* A-La2O3, fluorine–silicon complex (F_O–Si_La), charge +2, on the O site with 6 La at 2.73 Å, atom: F with 5 La at 2.55 to 2.87 Å and 6 O at 2.94 to 3.23 Å, part of the defect: HSE06 ΔSCF on r2SCAN geometries (remark: such values missed their lab check, which had only other elements) F 1s core-level shift with respect to F_O in the +1 charge state -0.27 eV